Calculated properties

## t-HfO₂ (110) slab in vacuum (P42/nmc, 2 cation layers), indexing cell: 3.6 × 3.6 × 5.2 Å, surface substitution: O → 2 F, count on each face: 2 per 26 Å² cell
PBEsol on r2SCAN+rVV10 geometries results
remark: not checked against measurements; the film left that phase as it relaxed, and what it became depends on the search
excess energy per surface area (mean of both faces, relative to the crystal and free HF and H2O at 0 K): -1.424 J/m²
energy relative to the bulk monoclinic (P21/c) phase and free HF and H2O at 0 K: -1020.8 meV per cation
magnitude of the difference between its faces' vacuum levels: 0.00 eV

## freestanding (111)-oriented ZrO₂ thin film 5 cation layers thick, cut from the ferroelectric orthorhombic Pca2_1 phase, polar axis ∥ c, double-sided NH₃ adsorption at 1 per 46 Å² per face
r2SCAN on r2SCAN+rVV10 geometries results
remark: not checked against measurements; includes the effect of the field from its faces' net charge
excess energy per surface area (mean of both faces, relative to the crystal and free NH3 at 0 K): 0.910 J/m²
energy relative to the bulk monoclinic (P21/c) phase and free NH3 at 0 K: 309.8 meV per cation
energy change from the bare film (per NH3 taken up, negative if favorable): -1.253 eV